Calculated properties

According to r2SCAN+SOC, the (001) Nb9 Ta2 surface (C2/m) (18.6 Å film) has a mean density of states in a window of roughly ±0.2 eV centred on EF of 1.313 states/eV per atom. According to r2SCAN+rVV10, V_Br⁰ (4-fold site) in Br4 Na2 Sn1 (Cmmm) (28-atom cell) has a total magnetic moment per cell of 1 μ_B and a largest single-site spin moment (m_max) of 0.185 μ_B.